Pt2Br5ClI2 (Cm) was studied in DFT (LDA) (remark: doubtful: it includes the strain energy of another functional's geometry), where its ΔH_mix relative to PtCl3I (C2/m) and PtBr3I (C2/m) equals 4.466 meV atom⁻¹. PtBr2ClI (C2/m) was studied in DFT (LDA) (remark: doubtful: it includes the strain energy of another functional's geometry), where its ΔH_mix relative to PtCl3I (C2/m) and PtBr3I (C2/m) equals 5.66 meV atom⁻¹.